rev-vdW-DF2//r2SCAN+rVV10 gives the reaction OH(surface) + HCl(g) → Cl(surface) + H2O(g) on 4H-SiC(0001), with one OH on each top Si atom, after replacing 1.0 OH per nm² by Cl (0.98 nm² cell) (remark: r2SCAN+rVV10 missed its lab check on metals; on the hexagonally stacked one of this polytype's two terraces; the starting surface has a lower form) a mean reaction energy (from zero up to this coverage) of 0.37 eV.
ωB97M-V//ωB97X-D3(BJ) gives the gas-phase ion-pair formation e⁻ + SiH3(NEtMe) → SiH3⁻ + NEtMe⁺ (rearranged) + e⁻ (remark: not checked against measurements) a thermochemical threshold energy at 0 K of 7.55 eV.
transition-state theory on rev-vdW-DF2//r2SCAN+rVV10 gives the reaction Ru(EtCp)2 → C14H17Ru* + H* (by C-H scission; Ru(EtCp)2 = bis(ethylcyclopentadienyl)ruthenium) at a full inhibitor layer of 1,2-ethanedithiol (bound by ethanedithiol → C2H5S2* + ½ H2; 3.2 per nm²) on bare Ru(0001) slab (lateral cell area 1.57 nm², under 10 Pa of gas) (remark: not checked against measurements; other bonds change too; the inhibitors move aside, over an unknown barrier; with estimated vibrations) a log10 of the reverse rate constant in s⁻¹ (250 °C) of 10.3.
r2SCAN ΔSCF on HSE06 geometries predicts that an N atom (bonded to 2 Si at 1.73 to 1.75 Å and 1 Ga at 1.94 Å; 3.1 Å from the defect's centre; 1.2 Å into the amorphous Si3N4 from the interface at the Ga face (0001) of GaN) at an N vacancy (charge -1; 1.4 Å into the GaN from the interface at the Ga face (0001) of GaN) in a stack of Si₃N₄/GaN system (polar GaN orientations) (remark: atoms' shifts narrowly missed their lab check; one small model of the interface; includes this model's interface dipole) has a core-level N 1s binding-energy shift (relative to the mean line inside the GaN without the defect) of -0.83 eV.
scalar-relativistic r2SCAN predicts that the isolated neutral B–Hf diatomic system (lowest state identified, spin-unrestricted SCF) has a net number of unpaired spins (1.6 Å apart) of 1 and a net number of unpaired spins (1.8 Å apart) of 3.
r2SCAN+rVV10//rev-vdW-DF2 predicts that the reaction AlH(CH3)2F* + TiF3* → Ti(CH3)F3* + AlH(CH3)F* on Al-terminated γ-TiAl(110) (remark: the same calculation in rev-vdW-DF2 missed its lab check; the energy of spin polarization is rev-vdW-DF2's; the barrier may be too low, as DFT didn't follow the whole path; the slab's lower magnetic state isn't used) has an activation barrier from the separately adsorbed reactants of 0.20 eV.
transition-state theory on ωB97M-V//PBE0-D3(BJ) gives the gas-phase reaction B(OtBu)3 + H2S → B(OtBu)2(SH) + tBuOH (remark: not checked against measurements; the barrier from the reactants' complex may be much higher) a log10 of the rate per molecule in s⁻¹ under 100 Pa of the co-reactant (200 °C) of -11.1, a log10 of the rate per molecule in s⁻¹ under 100 Pa of the co-reactant (300 °C) of -8.8 and a log10 of the rate per molecule in s⁻¹ under 100 Pa of the co-reactant (400 °C) of -7.1.
r2SCAN+rVV10 predicts that a freestanding (110)-oriented monoclinic ZrO₂ (P21/c) thin film with a thickness of 8 cation layers (H₂O adsorbed on both faces, 1 per 39 Å² on each) (remark: not checked against measurements) has a mean cation Bader charge in cation layer 1 (counted from the surface, mean of both faces) of 2.63 e, a mean cation Bader charge in cation layer 2 (counted from the surface, mean of both faces) of 2.67 e, a mean cation Bader charge in cation layer 3 (counted from the surface, mean of both faces) of 2.67 e and a mean cation Bader charge in cation layer 4 (counted from the surface, mean of both faces) of 2.67 e.